DFT results

| Crystal | System | Method | Result |
|---|---|---|---|
| wurtzite-type ZnO with calcium substituted on 8.33% of the cation sites | (0001) film, biaxial strain ε = -2%, one quasi-random cation arrangement in a Zn44Ca4O48 cell | r2SCAN+rVV10 | average Born effective charge of Zn perpendicular to the c axis 2.04 e; Z*33(Zn), mean, with axis 3 along c 2.14 e; average Born effective charge of Ca perpendicular to the c axis 2.31 e; Z*33(Ca), mean, with axis 3 along c 2.33 e; average Born effective charge of O perpendicular to the c axis -2.06 e; Z*33(O), mean, with axis 3 along c -2.15 e |
| Zn-doped m-ZrO2 (P21/c), 3.12 cat% Zn, with 1.56% compensating O vacancies | epitaxial constraint: polar phase (001), biaxial strain 0%, orientation of lowest energy for this phase, 1 SQS, Zr31ZnO63 | r2SCAN+rVV10 | average Born effective charge of Zn 2.49 e; average Born effective charge of Zr 5.27 e; average Born effective charge of O -2.64 e |
| wurtzite ZnO with Be on 8.33% of the cation sites | (0001) film at 0% biaxial strain, one quasi-random Zn44Be4O48 cell | r2SCAN+rVV10 | average Born effective charge of Zn perpendicular to the c axis 2.07 e; Z*33(Zn), mean, with axis 3 along c 2.12 e; average Born effective charge of Be perpendicular to the c axis 1.96 e; Z*33(Be), mean, with axis 3 along c 1.99 e; average Born effective charge of O perpendicular to the c axis -2.06 e; Z*33(O), mean, with axis 3 along c -2.11 e |